{"compound": "triclinic PbHg3CdZn4Sn3O16", "space_group": "P1, no. 1", "system": "carriers: electrons", "method": "HSE06 hybrid DFT", "effective mass m* of electrons along the axis of smallest mass from the HSE06 hybrid functional [m_0]": 0.20, "effective mass m* of electrons along the axis of largest mass from the HSE06 hybrid functional [m_0]": 0.22, "assured HSE06 electron DOS effective mass [m_0]": 0.20, "N_v*K* (electrons, HSE06)": 1, "assured N_v*K* for electrons (HSE06)": 1, "HSE06 minimum direct CB1–CB2 splitting near the CBM [eV]": 2.68}